Calculations on Sc2SbTe (R3m) with DFT-PBEsol yield a lowest zone-center optical phonon frequency (negative if imaginary) of 108.0 cm^-1, a basal-plane resistivity due to electron-phonon scattering at room temperature of 37.04 μΩ-cm, a c-axis ρe-ph at room temperature of 100.7 μΩ-cm, an electron-phonon coupling constant λ of 0.304 and an electronic mean free path at room temperature of 4.594 nm.
With hybrid DFT (HSE06), we obtain for NaZnCdGaO4 (I-4) a heat of formation of -1.59 eV per atom.
Calculations on Nb4AsP3 (C2) with DFT-PBEsol yield a mean density of states in a window of roughly ±0.2 eV centred on EF of 0.117 states/eV per atom, a G_VRH of 112.6 GPa, a polycrystalline Young's modulus (Hill) of 283.6 GPa, a Voigt-Reuss-Hill Poisson ratio ν_VRH of 0.260, a longitudinal sound speed in the polycrystalline material of 7.027 km/s and a speed of sound (shear waves, polycrystal) of 4.004 km/s.
With BEEF-vdW, we obtain for Cu3BiSe4 (I-42m) a mean density of states in a window of roughly ±0.4 eV centred on EF of 0.654 states/eV per atom.
With DFT-PBEsol, we obtain for TiNi6P4 (P-6m2) a lowest zone-center optical phonon frequency (negative if imaginary) of 70.00 cm^-1.
With DD-r2SCANH, we obtain for Cs2Pt3Te4 (Fmmm) a theoretical band gap Eg of 1.88 eV.
With DFT-PBEsol, we obtain for Cs3Na3H4F2 (Amm2) an average ε∞ of 2.952 and a polarization-averaged long-wavelength refractive index of 1.718.
With MS1, we obtain for LiCu2BiS4 (I-42m) (-0.75% biaxial strain in the (001) plane) a mean density of states in a window of roughly ±0.2 eV centred on EF of 0.392 states/eV per atom.
With AM05, we obtain for NaLi3HfS4 (P-43m) a low-frequency dielectric constant of 6.8.
With PET-MAD-S 1.6+D3(BJ) (machine-learned potential), we obtain for C3BrN (P21/m) (at 1 GPa) a volume per atom of 17.4 Å³ per atom.
With DFT (r2SCAN), we obtain for RbLiGa2S4 (I-4) (+2% biaxial strain in the (100) plane) a volume per atom of 24.4 Å³ per atom.
With DFT-PBEsol, we obtain for FrNiH (Cmcm) (remark: without LO-TO splitting) a highest optical phonon frequency at Γ of 1500 cm^-1.
With AM05, we obtain for SrPd2Sn2 (C2/m) a mean density of states in a window of roughly ±0.2 eV centred on EF of 0.459 states/eV per atom.
Calculations on Rb3LuBr6 (R-3) with LAK (remark: doubtful) yield a hole eff. mass (directional harmonic avg.) of 5.130 m_e.
Calculations on MnP-type tungsten phosphide (Pnma) (+3% biaxial strain in the (001) plane) with DFT-PBEsol yield a lowest zone-center optical phonon frequency (negative if imaginary) of 123.7 cm^-1.
Calculations on Al4BP5 (R3m) with TM yield a hole eff. mass (directional harmonic avg.) of 0.360 m_e.